Computed values

MS-PBEl gives KHg2F5 (space group #71) a calculated band gap of 1.64 eV.

hybrid DFT (HSE06) gives PbHg2S2Se (space group #5) a calculated band gap of 1.84 eV.

DFT (LDA) gives C16H6Cl2N4 (space group P21/c) (at 2 GPa) a calculated band gap of 1.13 eV.

hybrid DFT (HSE06) predicts that CoNiGeSi3 (space group #160) has a calculated band gap of 0.00 eV.

DFT-PBEsol gives Cd3SbCl3 (space group #221) a calculated band gap of 0.00 eV.

DFT (LDA) predicts that Cu2ZnSi2 (space group #12) (+1% (001) biaxial strain) has a calculated band gap of 0.00 eV.

DFT-PBEsol gives PbMoF6 (space group P312) (+3% uniaxial strain along [0001]) a calculated band gap of 0.00 eV.

DFT-PBEsol predicts that HgPb3S3Se (space group #47) has a calculated band gap of 0.00 eV.